Computed values

When the Cu_Sn defect in Ti2Sn intermetallic in P6_3/mmc (1-in-12 replacement) is calculated with PET-OMat-S (machine-learned potential), the substitution energy E_sub is 0.97 eV. When the (100) surface plane of cesium gold hydride CsAuH3 in I4/mmm (9.3 Å slab) is calculated with r2SCAN, the EA is 2.00 eV. When a neutral Rb vacancy (6-fold site) in Rb4PbBr6 in R-3c (44-atom cell, from the pure elements) is calculated with BEEF-vdW (remark: doubtful: it includes the strain energy of another functional's geometry), the defect formation energy is 4.07 eV. When a (10-10)-oriented Ni3Ti3Ge2Si surface in P-62m (10.7 Å slab) is calculated with LDA, the density of states N(E) averaged over approximately E_F ± 0.2 eV is 0.877 states/eV per atom. When the (110) surface of rock-salt SrS in Fm-3m (4.2 Å film) is calculated with HSE06, the surface energy σ is 0.72 J/m2. When Ta2CoAl3 intermetallic in P6_3/mmc is calculated with r2SCAN, the E_form is -0.43 eV per atom. We ran r2SCAN+rVV10 on the (001) surface plane of strontium technetium oxide SrTcO3 in C2/m (8.2 Å slab) and found that its surface energy σ is 1.26 J/m2. We ran r2SCAN on the neutral Xe_i defect in scandium zirconium oxide Sc2ZrO in Cmmm (36-atom host supercell) and found that its displacement d_max of the most displaced host atom is 2.431 Å.